DFT-HSE06 predicts that Ba2Sn3O8 in C2/m (biaxially strained by +1.5% in the (001) plane) has a calculated smallest direct gap of 4.332 eV, an energy relative to the unstrained cell of 2.953 meV/atom and a mean in-plane stress, positive in tension of 1.920 GPa.
DFT (LDA) predicts that HfTiCu in I4mm has a density of states within about 0.2 eV of the Fermi level of 0.632 states/eV per atom and a mean Fermi velocity of 3.330 10⁵ m/s.
DFT-PBEsol gives NbO in R-3m a density of states within about 0.2 eV of the Fermi level of 0.455 states/eV per atom and a mean Fermi velocity of 7.431 10⁵ m/s.
DFT (LDA) gives Mo6BGe2 in P-31m a density of states within about 0.4 eV of the Fermi level of 0.754 states/eV per atom and a highest zone-centre vibration of the computed cell of 722.5 cm⁻¹.
DFT-HSE06 predicts that In3AlP2As2 in P3m1 (-4.5% uniaxial strain along [1-100]) has a calculated smallest direct gap of 0.909 eV, an energy relative to the unstrained cell of 15.25 meV/atom and a uniaxial stress, positive in tension of -4.136 GPa.
PET-OMAD-S (machine-learned potential) predicts that CdGa2O4 in P-42m has a volume of 14.1 Å³/atom.
r²SCAN+D3(BJ)-ATM predicts that LuAlNb2O8 in Cm has an energy of formation of -3.16 eV/atom.
DFT (LDA) gives Sn2WMoTe8 in P3m1 (remark: doubtful: it includes the strain energy of another functional's geometry) an energy of formation of -0.03 eV/atom.
rVV10 gives Sb2S in P4/nmm (remark: without LO-TO splitting) a top optical phonon of 195 cm-1.
DFT-PBEsol predicts that orthorhombic perovskite LaYO3 (at 9 GPa) has a volume of 14.1 Å³/atom.
DFT-HSE06 predicts that CuGa2AsS2 in I-4m2 ([100] axis strained uniaxially by +2%) has a volume of 20.5 Å³/atom.
r²SCAN+D3(BJ)-ATM gives Y2AgHgGa4Al2 in C222 an energy of formation of -0.46 eV/atom.